Computed values

PBE+D3(BJ) predicts that PtVS4 (P2/m, #10) has a magnetization M of 0.2 Bohr magnetons per atom.

PET-OMAD-S (machine-learned potential) predicts that Pt7Cu (Fm-3m, #225) (+1% uniaxial strain along [110], other dimensions held) has an elastic strain energy of 1.606 meV per atom and a tension-positive uniaxial stress of 3.424 GPa.

PBEsol gives Ru2Co3Ni3 (P4mm) a heat of formation of 0.1 eV per atom.

r2SCAN+D4 gives CuAu3 (Pm-3m, #221) (-1% uniaxial strain along [001]) a mean Fermi speed of 8.947 10⁵ m/s, an elastic strain energy of 0.356 meV per atom and a tension-positive uniaxial stress of -0.690 GPa.